- amorphous Ga-Zn oxide (Ga:Zn = 5:1), O atom (bonded to 2 Ga and 1 Zn; 3.86 Å from the defect) at an O vacancy holding two H (charge 0; as two H on metals; the missing O was bonded to 3 Ga; nearest metals Ga at 1.8 Å, Ga at 2.1 Å, Ga at 2.2 Å, Ga at 3.1 Å and Zn at 3.4 Å): r²SCAN (remark: such values missed their lab check; a learned potential made the glass) ¹⁷O quadrupolar coupling constant C_Q 5.88 MHz, quadrupole asymmetry parameter η 0.55
- the Si adatom on Si-terminated C11b MoSi2(101), ideal cut, lowest-energy termination: r²SCAN (remark: not checked against measurements; this ideal face wouldn't be stable in equilibrium) effective attempt frequency ν* (Vineyard) for migration along [010] 2.6 THz, magnitude of the imaginary frequency at the saddle point, along [010] 1.0 THz
- the aqueous cleavage of the Si-O bond of Si(NH2)3-OSiH3 (a cluster model of silicon oxynitride) by two HF, 3 further explicit waters, etchant at 1 mol/L, its parts already together, associative path: r²SCAN-D4/SMD//B3LYP-D4 (remark: this method missed its lab check) free energy of adduct intermediate IM3 with respect to the isolated reactants at 25 °C -115.6 kJ mol⁻¹, ΔG(isolated reactants → Si–O cleavage TS4) at 25 °C -43.8 kJ mol⁻¹, Gibbs energy ΔG of the post-reactive complex relative to the reactants at infinite separation (25 °C) -94.7 kJ mol⁻¹
- gaseous BH(OEt), name: ethoxohydridoboron: binary-encounter-Bethe (BEB) theory on G0W0 levels//ωB97X-D3(BJ) (remark: not checked against measurements) ⟨σ<sub>ion</sub> v⟩ for Maxwellian electrons at kT_e = 2 eV 3e-16 m³/s, ⟨σ<sub>ion</sub> v⟩ for Maxwellian electrons at kT_e = 3 eV 2e-15 m³/s, ⟨σ<sub>ion</sub> v⟩ for Maxwellian electrons at kT_e = 5 eV 1.2e-14 m³/s, ⟨σ<sub>ion</sub> v⟩ for Maxwellian electrons at kT_e = 10 eV 6.4e-14 m³/s
- NH/TiN(111) (1 ML, bulk-continuation N sites), surface Ti atom (bonded to 3 N, and to 3 O of the adsorbate; 1.0 Å above the adsorbate-free surface's top heavy atom) beside intact adsorbed O3, coverage 1.08 × 10¹⁴ cm⁻²: r²SCAN+rVV10 (remark: an idealized termination; at best metastable, as a reacted form is lower; a bond of the surface opens) minimum bond distance r<sub>min</sub>(Ti–N) 1.94 Å, distance from Ti to its farthest bonded N neighbor 2.04 Å, shortest Ti–O bond length to the adsorbate 1.95 Å, longest Ti–O(ads) bond length 2.01 Å
- lone osmium adatom on the graphene surface: transition-state theory on PBEsol (remark: the same calculation in r2SCAN+rVV10 missed its lab check on barriers; the prefactor is assumed, and may be tenfold off) site-to-site jump frequency per path along the easiest direction at 25 °C 57 s⁻¹, site-to-site jump frequency per path along the easiest direction at 100 °C 12000 s⁻¹, site-to-site jump frequency per path along the easiest direction at 250 °C 5.6e+06 s⁻¹, site-to-site jump frequency per path along the easiest direction at 400 °C 1.8e+08 s⁻¹
- (2×1) Si(100) dimer surface with OH–dimer–H units, OH consistently on the same side of the row, recoil ejection of Si from the surface, kick along the outward normal to Si, 4 Si-Si bonds to the surface, 3.26 Å below the highest atom, 1.18 nm² cell at 0 K, one trajectory at 14.11 eV recoil: r²SCAN molecular dynamics silicon height increase Δh at 5.57 fs 0.54 Å, silicon height increase Δh at 11.74 fs 1.07 Å, silicon height increase Δh at 17.58 fs 1.51 Å, silicon height increase Δh at 25.47 fs 2.03 Å, silicon height increase Δh at 34.33 fs 2.54 Å, silicon height increase Δh at 44.18 fs 3.06 Å
- fluorinated monoclinic HfO<sub>2</sub>(-111) with a surface F density of 18.3 × 10¹⁴ cm⁻², N atom (bonded to 3 Si) of intact adsorbed trisilylamine, coverage 0.76 × 10¹⁴ cm⁻²: r²SCAN on r²SCAN+rVV10 geometries (remark: the surface is metastable, as it has a lower form; a bond of the surface opens) ground-state QTAIM charge of N -2.30 e, Bader charge of N with the core hole (hole charge included) -1.72 e, Bader electrons gained by the adsorbate upon core-hole creation (overestimates the charge transfer) 0.08